Task: estimate the DFT-r2SCAN result for orthorhombic calcium zinc sulfide (CaZn3S4) [Pmn2_1, #31].
Answer: magnetic moment per atom 0.00 μB per atom

Q: What does DFT-r2SCAN give for tetragonal Ca3La2Fe2Nb2As2N6S [I4/mmm, #139]?
A: The magnetic moment per atom is 0.00 μB per atom.

Q: What does DFT-r2SCAN give for monoclinic chromium hafnium nitride (CrHf3N5) [Cm, #8]?
A: The magnetic moment per atom is 0.00 μB per atom.

Task: estimate the DFT-r2SCAN result for monoclinic potassium silver manganese telluride (K42Ag10MnTe27) [C2, #5] (remark: the magnetic order is undecided).
Answer: magnetic moment per atom 0.06 μB per atom